Calculated properties

Within r2SCAN+rVV10, the reaction Y-O-H* + Sn(NMe2)4 → Y-O-Sn(NMe2)3* + HNMe2 (next cycle's ligand exchange; following O-H* + YCp3 → O-Y(C5H5)2* + CpH and then O-Y(C5H5)2* + H2O → O-Y(C5H5)(OH)* + CpH and then O-Y(C5H5)(OH)* + H2O → O-Y(OH)2* + CpH; the grafted Y is bonded to three O and one OH of the surface) on SiO2(101) (α-cristobalite, 4.9 single silanols/nm²) (1.63 nm² surface cell) (remark: a surface group had already gained or lost an atom, unlike in the equation; the starting fragment isn't quite the equation's) is found to have a highest occupied level of the slab (after the step, with any gaseous product gone, relative to vacuum) of -5.25 eV, a lowest unoccupied level of the slab (after the step, with any gaseous product gone, relative to vacuum) of -1.45 eV and a change in the cell's outward dipole (after the step, with any gaseous product gone, from the surface before the step) of 0.67 e Å. Within r2SCAN+rVV10, the reaction B(C2H5)3(g) → B(C2H5)2* + C2H5* (dissociative adsorption; B(C2H5)2 goes to the N atom and C2H5 to the Ga atom) at two bonded surface atoms (bare Ga and bare N) on clean GaN(11-20) (1.14 nm² cell) (remark: its k-points omit Γ, so the gap may be too wide) is found to have a highest occupied level of the slab (before the step, relative to vacuum) of -6.20 eV and a lowest unoccupied level of the slab (before the step, relative to vacuum) of -3.12 eV. Within r2SCAN+rVV10, the reaction Si-H* + Ge(OEt)4 → Si-Ge(OEt)3* + EtOH (ligand exchange on a hydrogen-ended surface) on Si(100)-2×1 fully terminated by H–Si–Si–H dimers (1.18 nm² surface cell) (remark: its k-points omit Γ, so the gap may be too wide) is found to have a highest occupied level of the slab (before the step, relative to vacuum) of -5.26 eV, a lowest unoccupied level of the slab (before the step, relative to vacuum) of -3.56 eV, a highest occupied level of the slab (after the step, with any gaseous product gone, relative to vacuum) of -5.10 eV and a lowest unoccupied level of the slab (after the step, with any gaseous product gone, relative to vacuum) of -3.40 eV. The etch step (*N)2(*NH)Si(OCH3) + HCl(g) → (*N)2(*NH)SiCl + CH3OH(g) (HCl replacing OCH3) on β-Si3N4(0001) with 6.0 NH2 and 6.0 NH per nm² (1.50 nm² cell) was studied in r2SCAN+rVV10, where its highest occupied level of the slab (before the step, relative to vacuum) equals -4.30 eV, its lowest unoccupied level of the slab (before the step, relative to vacuum) equals -0.53 eV, its highest occupied level of the slab (after the step, with any gaseous product gone, relative to vacuum) equals -4.51 eV and its lowest unoccupied level of the slab (after the step, with any gaseous product gone, relative to vacuum) equals -0.60 eV. Within r2SCAN+rVV10, fluorinated MgO(111), with 13.1 F per nm² (surface unit cell of 1.22 nm²) is found to have a highest occupied level of the slab (relative to vacuum) of -8.13 eV and a lowest unoccupied level of the slab (relative to vacuum) of -1.89 eV. Within r2SCAN+rVV10, the etch step (*Ge)SiBr3 + HF(g) + H2O(g) → *GeH + H2O(g) + SiBr3F(g) (HF breaking the last Si-Ge back bond, with H2O as the proton's relay) on Ge(111), with one H on each top Ge atom (1.25 nm² cell) (remark: its k-points omit Γ, so the gap may be too wide) is found to have a highest occupied level of the slab (before the step, relative to vacuum) of -4.96 eV, a lowest unoccupied level of the slab (before the step, relative to vacuum) of -3.47 eV, a highest occupied level of the slab (after the step, with any gaseous product gone, relative to vacuum) of -4.69 eV and a lowest unoccupied level of the slab (after the step, with any gaseous product gone, relative to vacuum) of -3.20 eV. Within r2SCAN+rVV10, the reaction O-H* + SiHMe(OEt)2 → O-SiHMe(OEt)* + EtOH (first ligand exchange) on hydroxylated α-Al2O3(0001), with 15.3 bridging OH per nm² (1.37 nm² surface cell) is found to have a highest occupied level of the slab (before the step, relative to vacuum) of -5.57 eV, a lowest unoccupied level of the slab (before the step, relative to vacuum) of -0.60 eV and a change in the cell's outward dipole (at the transition state, from the surface before the step) of -0.34 e Å.